crystal & space group & system & method & result \\
\hline
HfRhSi & - & film, in (100) orientation,, ~13 Å thick & PBEsol & cell length a 3.885 Å; unit-cell edge length b 7.372 Å; mean nearest-neighbour distance 2.488 Å; vertical distance between the top and bottom atoms 12.13 Å \\
Y$_{3}$O & R$\bar{3}$c, No. 167 & point defect F$_\text{O}$, site fraction 1/8 & r2SCAN & cell length a 6.220 Å; c-axis length 16.87 Å; mean distance between the dopant and its 6 nearest neighbours 2.555 Å; ΔV/V (per-atom volumes) 0.889 % \\
BaAgBiSe$_{3}$ & P2$_{1}$/m, No. 11 & point defect Sn$_\text{Bi}$, site fraction 1/4 & r2SCAN & cell length a 8.787 Å; unit-cell edge length b 4.321 Å; c-axis length 9.500 Å; mean distance between the dopant and its 6 nearest neighbours 2.904 Å; ΔV/V (per-atom volumes) -0.806 % \\
Pt$_{3}$CdO$_{6}$ & Cmmm, No. 65 & point defect Ga$_\text{Cd}$, site fraction 1/4 & r2SCAN & cell length a 7.145 Å; unit-cell edge length b 10.07 Å; c-axis length 3.242 Å; mean distance between the dopant and its 8 nearest neighbours 2.259 Å; ΔV/V (per-atom volumes) -0.690 % \\
ordered In$_{0.25}$Ga$_{0.75}$As & Pmm2, No. 25 & - & r2SCAN & cell length a 4.076 Å; unit-cell edge length b 8.173 Å; c-axis length 5.785 Å \\
SrCaCo4Ga4 & F222 & - & r2SCAN & cell length a 5.579 Å; unit-cell edge length b 10.04 Å; c-axis length 12.55 Å; D$_{calc}$ 6.070 g/cm^3; mean nearest-neighbour distance 2.474 Å; mean bond length at the Ga site for 4-fold coordination 2.324 Å \\
TiPtCuAl & F$\bar{4}$3m, No. 216 & - & r2SCAN & cell length a 6.113 Å; D$_{calc}$ 9.697 g/cm^3; mean nearest-neighbour distance 2.647 Å; shortest nearest-neighbor distance 2.647 Å \\
BaVF$_{6}$ & R$\bar{3}$m, No. 166 & point defect In$_\text{V}$, 25% In doping & r2SCAN & cell length a 7.349 Å; c-axis length 7.253 Å; mean distance between the dopant and its 6 nearest neighbours 2.079 Å; ΔV/V (per-atom volumes) 0.870 % \\